Simulation summary

PBEsol at r2SCAN's lattice gives C on O's site next to Ge on Al's site in α-Al2O3 (R-3c) (charge -1, C1 symmetry, local vibrational mode: the highest of 2) (remark: its lab check passed, but had no case like this) a harmonic wavenumber of 1065 cm-1. r2SCAN+rVV10 predicts that the reaction HI(g) → I(surface) + 1/2 H2(g) on Pt(111) slab, initially bare, with I surface coverage of 11.2 atoms per square nanometre (0.80 nm^2 surface supercell) (remark: this method missed its lab check; a rebuilt layer, which a real surface needn't reach; r2SCAN+rVV10's magnetism here may be an artefact) has a mean reaction energy (from zero up to this coverage) of -1.04 eV.